Calculated properties

With r²SCAN, we obtain for Be2HgZnS4(010) surface [Cm, monoclinic] (thickness t = 7.3 Å) an ionization potential of 6.35 eV.
Calculations on a neutral Vac_Zn center (site 2 of 2) in TiRh4Zn2Ga [P4/mmm, tetragonal] (32-atom host supercell) with HSE06 yield a density of states within about 0.4 eV of the Fermi level of 0.239 states/eV per atom.
Calculations on Sc3GeS2 [P-3m1, trigonal] with HSE06 yield a theoretical band gap of 0.00 eV.
Calculations on a Cr_Ti center (site 1 of 2) in D024 TiPd3 (substituted fraction x = 1/12) with r2SCAN+rVV10 yield a density of states within about 0.4 eV of the Fermi level of 0.337 states/eV per atom, a spin polarisation near the Fermi level of 15.69 %, a net spin moment of the cell of 3.586 μB and a largest spin moment on one atom of 3.478 μB.
Calculations on Ga substituting for Sn (site 2 of 2) in Sn3Si5 [P-4m2] (1 in 12) with MACE-MPA-0 (machine-learned potential) yield a substitution energy of -0.05 eV.
With r²SCAN, we obtain for an Al_Hg center (site 2 of 2) in Hg2SiS4 [I-4, tetragonal] (substituted fraction x = 1/10) a lattice constant a of 5.550 Å, a lattice constant c of 10.57 Å, a mean distance from the doped site to its 4 nearest neighbours of 2.290 Å and a change in volume per atom of -0.238 %.
Calculations on TiMn3Ir2Al2 [P-4m2, tetragonal] with r²SCAN (remark: doubtful) yield a density of states within about 0.4 eV of the Fermi level of 0.725 states/eV per atom, a spin polarisation near the Fermi level of -49.20 % and a largest spin moment on one atom of 3.470 μB.
Calculations on an Au_Sn center (site 1 of 7) in CdSn7O8 [P4mm, tetragonal] (substituted fraction x = 1/14) with r2SCAN+rVV10 (remark: doubtful: the cells may differ in a second way, such as a distortion that only some of them made, so their differences needn't come from the stated change) yield a substitution energy of 1.44 eV.
With GAM, we obtain for the (11-20) surface of LaIrAs2 [R-3m] (4.1 Å film) (remark: doubtful: it includes the strain energy of another functional's geometry) a surface energy of 0.62 J/m2.
With HISS, we obtain for Zr2TaGe6(001) surface [C222, orthorhombic] (thickness t = 6.9 Å) a density of states within about 0.2 eV of the Fermi level of 0.500 states/eV per atom.
With HSE06, we obtain for a Ru_Ir center (12-fold site) in Ir3Ge [I4/mcm, tetragonal] (dopant: Ru, 16.7%) a density of states within about 0.4 eV of the Fermi level of 0.451 states/eV per atom.
Calculations on a Cd_Pb center in PbO2 [Pnma, orthorhombic] (dopant: Cd, 25%) with OFR2 yield a density of states within about 0.4 eV of the Fermi level of 0.840 states/eV per atom.
With PBEsol, we obtain for a Lu_Y center (next to 2 As and 4 Se) in Y4AsSe3 [Pm-3m, cubic] (substituted fraction x = 1/16) a density of states within about 0.4 eV of the Fermi level of 0.432 states/eV per atom.
With LDA, we obtain for a film, in (10-10) orientation, of WRu5 (thickness ≈ 8 Å, indexed as {11-20} in the underlying hexagonal cell, Co substituted for the outermost Ru) a work function of 4.69 eV.
With PBEsol, we obtain for double perovskite Ca2FeOsO6(010) surface [P21/c, monoclinic] (thickness t = 5.5 Å) (remark: doubtful) a largest spin moment on one atom of 3.033 μB.
Calculations on a neutral Vac_Fe center (site 1 of 3) in Fe5Co [P4/mmm, tetragonal] (24-atom host supercell) with PBEsol yield a density of states within about 0.4 eV of the Fermi level of 0.892 states/eV per atom, a spin polarisation near the Fermi level of -5.13 %, a net spin moment of the cell of 52.48 μB and a largest spin moment on one atom of 2.603 μB.
Calculations on In2Al2SeS3 [Cm] with SevenNet-0 (machine-learned potential) (remark: doubtful: the cell and its end members may not have kept one structure) yield an energy of mixing from InAlS2 and InAlSe2 in the C2/m structure of -2.456 meV/atom.
With LDA, we obtain for AlIn5Sb6 [P31m, trigonal] (remark: doubtful: it includes the strain energy of another functional's geometry) an energy of mixing from InSb and AlSb in the P63mc structure of 1.226 meV/atom.
Calculations on Y3Zn2Ga [C2/m] with SevenNet-l3i5 (machine-learned potential) yield a bulk modulus of 63 GPa.
With r2SCAN+rVV10, we obtain for a neutral Pt_Cu center (next to 7 Cu and 5 Pt) in Pt3NiCu4 [Amm2, orthorhombic] (32-atom host supercell) a density of states within about 0.4 eV of the Fermi level of 0.768 states/eV per atom, a spin polarisation near the Fermi level of -29.18 %, a net spin moment of the cell of 3.826 μB and a largest spin moment on one atom of 0.758 μB.
With PET-OMat-S (machine-learned potential), we obtain for ZrTaNi4 [F-43m] a formation energy of -0.30 eV/atom.
With HISS, we obtain for the (010) surface of MgSnO2 [Ama2] (9.3 Å film) an ionization potential of 4.98 eV.
Calculations on Cr2NbMoN4 [P3m1, trigonal] with PBEsol yield a lattice constant a of 2.781 Å, a lattice constant c of 10.82 Å, a density of 7.995 g/cm³, a mean distance to the nearest neighbour of 2.072 Å and a shortest distance between two atoms of 2.019 Å.
Calculations on MnNiSn(110) surface [F-43m, cubic] (thickness t = 6.1 Å) with HSE06 yield a theoretical band gap of 0.00 eV.